Simulation summary

Crystal & Symmetry & System & Theory & Remark & Result \\
\hline
Si2CGe & P3m1 & - & GGA-PBEsol & - & volume 15.0 Å³ per atom \\
Mn2CoNi & #47 & +2% biaxial strain in the (001) plane & AM05 & - & density of states within about 0.4 eV of the Fermi energy 1.335 states/eV per atom; largest on-site spin moment 2.277 μ_B \\
Li6ZnCl8 & #225 & - & MACE-MPA-0 (machine-learned potential) & - & volume 18.5 Å³ per atom \\
zinc-blende AlP & #216 & -3% biaxial strain in the (110) plane & GGA-PBE & - & volume 20.0 Å³ per atom \\
La3Ti2N3O4 & #119 & +1% uniaxial strain along [110] & GGA-PBE & - & length of lattice vector a 3.962 Å; unit cell dimension c 20.71 Å; volumetric mass density 6.318 g/cm^3; mean nearest-neighbor separation 2.154 Å; min. Ti–1NN distance 1.928 Å; d_max from Ti to its first coordination shell 1.997 Å \\
ScNbS4 & #119 & at 3 GPa & GGA-PBEsol & doubtful & density of states within about 0.2 eV of the Fermi energy 0.183 states/eV per atom \\
Zn2SbBr & #166 & on the lattice of Zn2AsBr & GGA-PBE & doubtful & density of states within about 0.2 eV of the Fermi energy 0.287 states/eV per atom; mean magnitude of the group velocity on the Fermi surface 8.523 10⁵ m/s \\
HgGeBi2 & #156 & on the lattice of HgSiBi2 & GGA-PBEsol & - & mean nearest-neighbor separation 2.758 Å; average Ge-site bond length (4 nearest neighbors) 2.795 Å \\